DFT results

Formula, Symmetry, System, Method, Work function [eV]
Fe3In3Sn4, Im-3m, (100) facet, DFT (r2SCAN), 4.23
Hf2Ni, I4/mcm, "(332) facet, NSP calculation", DFT (r2SCAN), 3.98
Mn5CuGa4, P4/mmm, (105) surface, DFT (r2SCAN), 4.48
BiIn2Se, P-3m1, (10-12) facet, r2SCAN+rVV10, 4.71
MnO8Pd3, P2/m, (101) facet, DFT (r2SCAN), 7.29
Al2Fe3Si4, Cmcm, "(010) facet, NSP calculation", DFT (r2SCAN), 3.90
Ni4ScSi, Cmmm, "(100) facet, NSP calculation", DFT (r2SCAN), 4.33
Ca2GaGeN, P21/m, (100) facet, DFT (r2SCAN), 2.54
Au5In3Rb2, C2/m, (112) facet, DFT (r2SCAN), 3.34
CoSn, P213, (210) facet, DFT (r2SCAN), 4.31
Ti3NbAl2, P-3m1, (01-12) surface, DFT-PBEsol, 4.04
As3InRh4, Imm2, (100) facet, DFT (r2SCAN), 4.77
Fe2AlB2, Cmmm, (101) surface, DFT (r2SCAN), 4.85
Co3Pt, Pm-3m, (110) facet, DFT (r2SCAN), 4.63
D03 TaW3, -, (331) facet, DFT (r2SCAN), 4.41
Ga5Rh3Tb2, Ibam, (010) facet, DFT (r2SCAN), 3.84
HfRh3Zr2, Immm, (112) facet, DFT (r2SCAN), 4.09
CuRuO4, Cmmm, (100) surface, DFT (r2SCAN), 6.78
CaNi2O6Pr, P21/m, (010) facet, DFT (r2SCAN), 5.47
MnOs3, P63/mmc, (0001) facet, DFT (r2SCAN), 5.01
BiCo2O6, P-31m, (2-1-12) surface, DFT (r2SCAN), 6.59
GaScTc, Imma, (110) facet, DFT (r2SCAN), 3.75
Nd3Pt8Ga3, C2/m, (40-1) surface, DFT (r2SCAN), 3.58
GeLi4Mg, P6/mmm, (10-12) facet, DFT (r2SCAN), 2.98
ε-CFe3, -, (11-21) facet, DFT (r2SCAN), 4.83
CuAuSn, I4/mmm, (001) surface, r2SCAN+rVV10, 4.69
AsTiZr, I4/mmm, (112) facet, DFT (r2SCAN), 3.79
CuSbSe, Pmn21, (100) facet, r2SCAN+rVV10, 4.80
PPd5, C2/m, (111) facet, DFT (r2SCAN), 4.69
Ti6IrGa, Pm-3, (321) surface, DFT (r2SCAN), 3.60
Ba2Ir5B4, Fmmm, (010) surface, DFT (r2SCAN), 2.27
AcNiGa3, I4mm, "(100) surface, no spin", DFT (r2SCAN), 3.73